| formula | symmetry | theory | result |
|---|---|---|---|
| SrCaBi intermetallic | #129 | r2SCAN+rVV10 | optical reflectivity R at 450 nm 41 %; optical reflectivity R at 550 nm 30 %; optical reflectivity R at 633 nm 33 %; optical reflectivity R at 650 nm 32 % |
| Sc₈AgTe₃ (scandium silver telluride) | #6 | r2SCAN meta-GGA | net spin magnetic moment including spin–orbit interaction 0.06 μB per formula unit |
| Y₃RhGa₃Sn₂ intermetallic | #189 | r2SCAN meta-GGA | nearest-neighbour bond length d(Rh–Ga) 2.69 Å; nearest-neighbour bond length d(Y–Rh) 2.82 Å; nearest-neighbour bond length d(Ga–Sn) 2.91 Å |
| La₂InRhO₆ (lanthanum indium rhodium oxide) | #14 | r2SCAN meta-GGA | electron mass parallel to the b-axis 1.3 m_0; electron effective mass me* at 20° to [101] 1.4 m_0; electron effective mass me* at 15° to [10−1] 1.6 m_0 |